Simulation summary

Crystal  Symmetry  Case  Theory  Remark  Result
monoclinic ZrO2  P21/c  Cl on O's site next to La on Zr's site, charge +1, spin 1/2, on the O site with 3 Zr at a mean 2.09 Å, about C1 symmetry, nucleus: Zr with 6 O at 2.04 to 2.23 Å and 1 Cl at 2.60 Å, 4.94 Å from the atom with the most spin  hybrid DFT (HSE06)  this charge is never the stable one  quadrupole coupling eQVzz/h of ⁹¹Zr -45.7 MHz; field-gradient asymmetry η 0.35; net spin on the atom (in its Voronoi cell) 0.016 electrons; net s spin on the atom (in its PAW sphere) 0.002 electrons; net p spin on the atom (in its PAW sphere) 0.002 electrons; net d spin on the atom (in its PAW sphere) 0.005 electrons
HfZrO4  Pc  C on O's site next to C on O's site, polar orthorhombic phase, Hf and Zr in alternate (001) planes, charge -1, spin 1/2, on the O site with 2 Hf and 2 Zr at a mean 2.19 Å and the O site with 2 Hf and 2 Zr at a mean 2.19 Å, about C1 symmetry, nucleus: Zr with 6 O at 2.04 to 2.76 Å and 2 C at 2.17 to 2.21 Å, 2.21 Å from the atom with the most spin  r²SCAN on HSE06 geometries  not checked against measurements; this charge is never the stable one  quadrupole coupling eQVzz/h of ⁹¹Zr 73.1 MHz